First-principles data

ωB97M(2)//PBE0-D3(BJ) run on gas-phase reaction W(PF3)3 → W(PF3)2 + PF3 (remark: this method missed its lab check) finished: bond dissociation enthalpy at 298 K = 290.6 kJ/mol
PBE0-D3(BJ) run on gas-phase reaction ZrBr3 → ZrBr2 + Br (remark: not checked against measurements; a ground state's spin is unsure) finished: bond dissociation enthalpy at 298 K = 438.6 kJ/mol, reaction entropy at 298 K and 1 bar = 136 J/(mol K)
ωB97M(2)//PBE0-D3(BJ) run on the gas-phase reaction MoF5(SH) → MoF5 + SH (remark: not checked against measurements) finished: bond dissociation enthalpy at 298 K = 133.4 kJ/mol
PBE0-D3(BJ) run on gas-phase reaction Zn(SiH3)Cl → Zn(SiH3) + Cl finished: bond dissociation enthalpy at 298 K = 441.3 kJ/mol, reaction entropy at 298 K and 1 bar = 136 J/(mol K)
CCSD(T)//PBE0-D3(BJ) run on gas-phase reaction Te(CF3)Cl → TeCl + CF3 (remark: spin-orbit coupling is treated only roughly) finished: bond dissociation enthalpy at 298 K = 201.8 kJ/mol
PBE0-D3(BJ) run on gas-phase reaction GeEt2 → GeEt + Et finished: bond dissociation enthalpy at 298 K = 247.4 kJ/mol, reaction entropy at 298 K and 1 bar = 187 J/(mol K)
r²SCAN-D4//PBE0-D3(BJ) run on gas-phase reaction AlH2(tBu) → AlH2 + tBu (remark: not checked against measurements) finished: bond dissociation enthalpy at 298 K = 251.2 kJ/mol
PBE0-D3(BJ) run on gas-phase reaction Te(NH2)2 → Te(NH2) + NH2 (remark: not checked against measurements) finished: bond dissociation enthalpy at 298 K = 226.3 kJ/mol, reaction entropy at 298 K and 1 bar = 161 J/(mol K)
ωB97M(2)//PBE0-D3(BJ) run on gas-phase reaction YCl2(NH2) → YCl2 + NH2 (remark: not checked against measurements) finished: bond dissociation enthalpy at 298 K = 418.8 kJ/mol
ωB97M(2)//PBE0-D3(BJ) run on the gas-phase reaction SiCl3(SH) → SiCl3 + SH (remark: not checked against measurements) finished: bond dissociation enthalpy at 298 K = 377.8 kJ/mol
ωB97M(2)//PBE0-D3(BJ) run on gas-phase reaction ZnCl(OSiH3) → Zn(OSiH3) + Cl finished: bond dissociation enthalpy at 298 K = 432.5 kJ/mol
ωB97M-V//PBE0-D3(BJ) run on gas-phase reaction RhCp(C2Me2)(CO) → RhCp(C2Me2) + CO, C2Me2: 2-butyne (remark: not checked against measurements) finished: bond dissociation enthalpy at 298 K = 112.7 kJ/mol, Gibbs energy of reaction at 298 K and 1 bar = 66 kJ/mol, Gibbs energy of reaction at 500 K and 1 bar = 35 kJ/mol, Gibbs energy of reaction at 700 K and 1 bar = 6 kJ/mol
ωB97M-V//PBE0-D3(BJ) run on the gas-phase reaction ZnCl(SMe) → ZnCl + SMe (remark: not checked against measurements) finished: bond dissociation enthalpy at 298 K = 317.5 kJ/mol, Gibbs energy of reaction at 298 K and 1 bar = 274 kJ/mol, Gibbs energy of reaction at 500 K and 1 bar = 243 kJ/mol, Gibbs energy of reaction at 700 K and 1 bar = 213 kJ/mol
r²SCAN-D4//PBE0-D3(BJ) run on gas-phase reaction PtCl2(PMe3)2 → PtCl2(PMe3) + PMe3 (remark: not checked against measurements) finished: bond dissociation enthalpy at 298 K = 204.2 kJ/mol
PBE0-D3(BJ) run on gas-phase reaction Ga(iBu)Cl2 → GaCl2 + iBu (remark: not checked against measurements) finished: bond dissociation enthalpy at 298 K = 293.6 kJ/mol, reaction entropy at 298 K and 1 bar = 192 J/(mol K)
ωB97M-V//PBE0-D3(BJ) run on gas-phase reaction Sb(OMe)3 → Sb(OMe)2 + OMe (remark: not checked against measurements) finished: bond dissociation enthalpy at 298 K = 313.2 kJ/mol, Gibbs energy of reaction at 298 K and 1 bar = 262 kJ/mol, Gibbs energy of reaction at 500 K and 1 bar = 227 kJ/mol, Gibbs energy of reaction at 700 K and 1 bar = 192 kJ/mol
CCSD(T)//PBE0-D3(BJ) run on gas-phase reaction GaH3 → GaH2 + H (remark: not checked against measurements) finished: bond dissociation enthalpy at 298 K = 341.3 kJ/mol
ωB97M(2)//PBE0-D3(BJ) run on gas-phase reaction WF6(thf) → WF6 + THF, thf: tetrahydrofuran (remark: this method missed its lab check) finished: bond dissociation enthalpy at 298 K = 22.9 kJ/mol
CCSD(T)//PBE0-D3(BJ) run on gas-phase reaction AsH2(iPr) → AsH2 + iPr finished: bond dissociation enthalpy at 298 K = 247.9 kJ/mol
r²SCAN-D4//PBE0-D3(BJ) run on gas-phase reaction Li(OH) → Li + OH (remark: not checked against measurements) finished: bond dissociation enthalpy at 298 K = 410.0 kJ/mol
PBE0-D3(BJ) run on gas-phase reaction S(NMe2)2 → S(NMe2) + NMe2 (remark: not checked against measurements) finished: bond dissociation enthalpy at 298 K = 195.1 kJ/mol, reaction entropy at 298 K and 1 bar = 205 J/(mol K)
ωB97M-V//PBE0-D3(BJ) run on gas-phase reaction Y(SiH3)Cl2 → YCl2 + SiH3 (remark: not checked against measurements) finished: bond dissociation enthalpy at 298 K = 244.1 kJ/mol, Gibbs energy of reaction at 298 K and 1 bar = 205 kJ/mol, Gibbs energy of reaction at 500 K and 1 bar = 176 kJ/mol, Gibbs energy of reaction at 700 K and 1 bar = 148 kJ/mol
PBE0-D3(BJ) run on gas-phase reaction BHI2 → BI2 + H (remark: not checked against measurements) finished: bond dissociation enthalpy at 298 K = 406.2 kJ/mol, reaction entropy at 298 K and 1 bar = 117 J/(mol K)
r²SCAN-D4//PBE0-D3(BJ) run on gas-phase reaction V(NtBu)Et3 → V(NtBu)Et2 + Et finished: bond dissociation enthalpy at 298 K = 212.6 kJ/mol
ωB97M(2)//PBE0-D3(BJ) run on gas-phase reaction InH2I → InHI + H (remark: not checked against measurements) finished: bond dissociation enthalpy at 298 K = 287.0 kJ/mol
PBE0-D3(BJ) run on gas-phase reaction V(OiPr)4 → V(OiPr)3 + OiPr (remark: not checked against measurements) finished: bond dissociation enthalpy at 298 K = 339.1 kJ/mol, reaction entropy at 298 K and 1 bar = 220 J/(mol K)
PBE0-D3(BJ) run on gas-phase reaction Si(CH2tBu)(NMe2)3 → Si(NMe2)3 + CH2tBu finished: bond dissociation enthalpy at 298 K = 350.2 kJ/mol, reaction entropy at 298 K and 1 bar = 238 J/(mol K)
CCSD(T)//PBE0-D3(BJ) run on the gas-phase reaction SeH(tBu) → SeH + tBu finished: bond dissociation enthalpy at 298 K = 257.9 kJ/mol
ωB97M-V//PBE0-D3(BJ) run on gas-phase reaction TiCl2(OiPr)2 → TiCl2(OiPr) + OiPr (remark: not checked against measurements; unsure, as CCSD(T) disagrees) finished: bond dissociation enthalpy at 298 K = 382.1 kJ/mol, Gibbs energy of reaction at 298 K and 1 bar = 323 kJ/mol, Gibbs energy of reaction at 500 K and 1 bar = 280 kJ/mol, Gibbs energy of reaction at 700 K and 1 bar = 237 kJ/mol
PBE0-D3(BJ) run on gas-phase reaction Mg(OH)2 → Mg(OH) + OH (remark: not checked against measurements) finished: bond dissociation enthalpy at 298 K = 428.0 kJ/mol, reaction entropy at 298 K and 1 bar = 133 J/(mol K)
ωB97M(2)//PBE0-D3(BJ) run on gas-phase reaction PtCl2(tmeda) → PtCl(tmeda) + Cl, tmeda: tetramethylethylenediamine (remark: not checked against measurements) finished: bond dissociation enthalpy at 298 K = 401.8 kJ/mol
ωB97M(2)//PBE0-D3(BJ) run on the gas-phase reaction SnH2Et2 → SnH2Et + Et finished: bond dissociation enthalpy at 298 K = 276.4 kJ/mol